Computed values

We ran DFT-PBEsol on monoclinic AlTlF4 (space group C2/c, No. 15) and found that its calculated VBM–CBM gap is 4.38 eV.

We ran RPBE on alpha-Al3Y and found that its frequency of the lowest Γ-point optical mode (negative values denote imaginary frequencies) is 120.5 cm^-1.

We ran DFT-r2SCAN on monoclinic ordered In0.5Al0.5As0.75Sb0.25 (space group Pm, No. 6) and found that its calculated VBM–CBM gap is 0.84 eV.

We ran GW (G0W0 from PBE) on tetragonal ScLaPbO4 (space group I4mm, No. 107) and found that its calculated VBM–CBM gap is 2.97 eV.

When cubic PbSe (space group Fm-3m, No. 225) (cell parameters taken from PbS) is calculated with PW91 (remark: without LO-TO splitting), the highest Γ-point phonon frequency is 70 cm^-1. In experiments on unstrained PbSe (Fm-3m), the zone-centre TO phonon is 44 cm⁻¹ (300 K).

When tetragonal ordered In0.25Ga0.25Al0.5N (space group I-42m, No. 121) (under +2.25% shear between [100] and [001]) is calculated with PBE+D3(BJ), the E_strained − E_unstrained is 2.567 meV atom⁻¹ and the shear stress is 3.056 GPa.

We ran PET-OMat-S (machine-learned potential) on tetragonal VMnSr2O6 (space group P4/mmm, No. 123) and found that its frequency of the lowest Γ-point optical mode (negative values denote imaginary frequencies) is -292.2 cm^-1.

When trigonal ordered Mo0.5W0.5Se2 (space group P-3m1, No. 164) (uniaxially strained by +1.2% along [11-20]) is calculated with PBE+D3(BJ), the unit cell dimension a is 3.284 angstrom, the unit-cell edge length c is 25.47 angstrom, the calculated density is 8.261 g/cm³, the avg. NN distance rNN is 2.529 angstrom, the min. Se–1NN distance is 2.525 angstrom and the distance from selenium to the furthest atom in its first coordination sphere is 2.542 angstrom.

We ran DFT-HSE06 on tetragonal VTiO4 (space group I-4m2, No. 119) and found that its highest spin moment of any atom is 0.890 Bohr magnetons.

When rhombohedral Cd2PCl (space group R3m, No. 160) (cell parameters taken from Cd2AsCl) is calculated with PBE+D3(BJ), the Hill-averaged shear modulus GH is 9.45 GPa, the isotropic Young's modulus in the Voigt–Reuss–Hill (VRH) scheme is 25.08 GPa, the elastic constant C11 is 51.86 GPa, the elastic constant C12 is 29.27 GPa, the elastic constant C13 is 10.31 GPa and the elastic constant C33 is 30.31 GPa.

When C15 YIr2 (space group Fd-3m) is calculated with MACE-MPA-0 (machine-learned potential) (remark: without LO-TO splitting), the highest Γ-point phonon frequency is 219 cm^-1.

When Au2NiSn (space group Fm-3m) is calculated with DFT (LDA), the mean atomic volume is 16.0 Å³ per atom.

We ran DFT-PBEsol on tetragonal NbTiO4 (space group I-4m2, No. 119) (+3.6% equibiaxial strain in (001)) and found that its magnetic moment is 0.07 μ_B/atom.

We ran PW91 on rock-salt CdSe (uniaxially strained by +2.4% along [111]) and found that its average vF is 4.214 10⁵ m/s, its E_strained − E_unstrained is 2.785 meV atom⁻¹ and its σ_uniaxial (tensile > 0) is 1.623 GPa.

When EuCdZnP2 (space group P3m1) (+3% biaxial strain in the (11-20) plane) is calculated with PW91, the magnetic moment is 1.40 μ_B/atom.

When LaSc2S4Br (space group P4/mmm) is calculated with DFT-r2SCAN, the incompressibility is 57 GPa.